First-principles data

Task: estimate the RPBE ΔSCF on r2SCAN+rVV10 geometries result for a surface Co atom (bonded to H and 7 Si, and to C of the adsorbate; 0.4 Å below the adsorbate-free surface's top heavy atom) beside intact adsorbed MgCp2 on bare CoSi2(111), ending in a Si-Co-Si trilayer (coverage 0.91 per nm²) (remark: its lab check passed, but had no case like this; partly dissociated, with a bond stretched by over 18%).
Answer: Co 2p3/2 binding energy shift relative to the substrate peak -0.11 eV

Task: estimate the PBEsol ΔSCF on r2SCAN+rVV10 geometries result for a surface Co atom (bonded to 9 Co, and to As of the adsorbate; level with the adsorbate-free surface's top heavy atom; one of 2 alike) beside reacted AsH3 (split into As (on Co) and 3 × H (on Co)) on clean Co(0001) (coverage 1.19 × 10¹⁴ cm⁻²) (remark: its lab check passed, but had no case like this; other products may be lower; about the mean of a spin-split line).
Answer: Co 2p3/2 binding energy shift relative to the substrate peak -0.09 eV